Calculated properties

Formula & Space group & System & experiment & Functional & Result \\
\hline
NaLaAsI & P4/mmm, tetragonal & - & - & PET-OMat-S (machine-learned potential) & shear modulus (Hill average) 21.23 GPa; Young's modulus (Hill average) 53.76 GPa; elastic constant C11 80.50 GPa; elastic constant C12 42.33 GPa; elastic constant C13 11.51 GPa; elastic constant C33 64.03 GPa \\
PbSrTi$_2$O$_6$ & Pmm2, orthorhombic & - & - & GGA-PBE & shear modulus (Hill average) 39.62 GPa; Young's modulus (Hill average) 97.15 GPa; Poisson's ratio (Hill average) 0.226; longitudinal speed of sound in a polycrystal 4.389 km/s; transverse speed of sound in a polycrystal 2.611 km/s \\
Pb$_2$CdS$_3$ & P-3m1, trigonal & - & - & PET-MAD-S 1.6 (machine-learned potential) & shear modulus (Hill average) 26.12 GPa; Young's modulus (Hill average) 68.76 GPa; elastic constant C11 89.99 GPa; elastic constant C12 47.38 GPa; elastic constant C13 47.99 GPa; elastic constant C33 95.32 GPa \\
β-HgS & F-43m & - & C11 = 81.3 GPa (β, 300 K), C12 = 62.2 GPa (cubic), C44 = 26.4 GPa (β, 300 K) & r²SCAN & shear modulus (Hill average) 13.85 GPa; Young's modulus (Hill average) 38.48 GPa; elastic constant C11 66.99 GPa; elastic constant C12 53.08 GPa; elastic constant C44 21.91 GPa; Poisson's ratio (Hill average) 0.389 \\
Y2GeSiO7 & Cm & - & - & GGA-PBE & shear modulus (Hill average) 52.18 GPa; Young's modulus (Hill average) 137.8 GPa \\
Cr$_3$AlN & Pm-3m, cubic & - & - & MACE-MPA-0 (machine-learned potential) & shear modulus (Hill average) 71.16 GPa; Young's modulus (Hill average) 192.5 GPa; elastic constant C11 368.5 GPa; elastic constant C12 141.9 GPa; elastic constant C44 51.65 GPa; Poisson's ratio (Hill average) 0.352 \\
TiSiO$_4$ & Cmmm, orthorhombic & at the lattice parameters of SnSiO$_4$ & - & LDA & shear modulus (Hill average) 128.4 GPa; Young's modulus (Hill average) 312.3 GPa; Poisson's ratio (Hill average) 0.216; longitudinal speed of sound in a polycrystal 9.463 km/s; transverse speed of sound in a polycrystal 5.697 km/s \\
Cs2SnCdBr3Cl3 & Pmmm & - & - & MACE-MPA-0 (machine-learned potential) & shear modulus (Hill average) 11.33 GPa; Young's modulus (Hill average) 29.02 GPa \\
Y$_2$MnCoPb$_2$ & P-4m2, tetragonal & - & - & MACE-MPA-0 (machine-learned potential) & shear modulus (Hill average) 22.22 GPa; Young's modulus (Hill average) 58.91 GPa; elastic constant C11 85.26 GPa; elastic constant C12 32.27 GPa; elastic constant C13 47.60 GPa; elastic constant C33 82.34 GPa \\
Ti$_2$NbN$_3$ & P-3m1, trigonal & - & - & PET-OMat-S (machine-learned potential) & shear modulus (Hill average) 130.9 GPa; Young's modulus (Hill average) 338.2 GPa; elastic constant C11 433.3 GPa; elastic constant C12 161.4 GPa; elastic constant C13 211.4 GPa; elastic constant C33 399.6 GPa \\
ordered W$_{0.25}$Mo$_{0.75}$N & P3m1, trigonal & P3m1 ordering, 12% unlike pairs & - & MACE-MPA-0 (machine-learned potential) & shear modulus (Hill average) 213.8 GPa; Young's modulus (Hill average) 551.0 GPa; highest zone-centre vibration of the computed cell 623.4 cm⁻¹; energy relative to the P-3m1 order 0.842 meV/atom \\
CoFe3B2 & Fmm2 & - & - & MACE-MPA-0 (machine-learned potential) & shear modulus (Hill average) 152.1 GPa; Young's modulus (Hill average) 374.9 GPa \\
MnGa$_2$O$_4$ & Fd-3m, cubic & - & ordered moment = 3.6 μB (cubic, for Mn, 4.2 K) & GGA-PBEsol & shear modulus (Hill average) 63.25 GPa; Young's modulus (Hill average) 169.8 GPa; largest spin moment on one atom 3.833 μB; Poisson's ratio (Hill average) 0.343; longitudinal speed of sound in a polycrystal 6.786 km/s \\
HfCuAl & F-43m, cubic & - & - & PET-OMat-S (machine-learned potential) & shear modulus (Hill average) 59.44 GPa; Young's modulus (Hill average) 151.6 GPa; elastic constant C11 202.4 GPa; elastic constant C12 67.17 GPa; elastic constant C44 54.55 GPa; Poisson's ratio (Hill average) 0.275 \\
KLaHf$_2$O$_6$ & Pmm2, orthorhombic & - & - & PET-OMat-S (machine-learned potential) & shear modulus (Hill average) 82.03 GPa; Young's modulus (Hill average) 207.0 GPa; Poisson's ratio (Hill average) 0.262; longitudinal speed of sound in a polycrystal 5.844 km/s; transverse speed of sound in a polycrystal 3.321 km/s; elastic Debye temperature 455.1 K \\
Ge$_3$BrI$_5$ & P3m1, trigonal & - & - & optB88-vdW & shear modulus (Hill average) 8.60 GPa; Young's modulus (Hill average) 22.20 GPa; elastic constant C11 38.34 GPa; elastic constant C12 12.85 GPa; elastic constant C13 9.39 GPa \\